Computed values

When IrZnIn2 (P63/mmc) is calculated with r²SCAN, the d$_{NN}$(Ir–Zn) is 2.57 Å and the d$_{NN}$(Ir–In) is 2.85 Å.
We ran r²SCAN on Co5Si (P4/mmm) and found that its μ_0M_s is 1.39 T and its spin polarization of the density of states at the Fermi level is -45 %.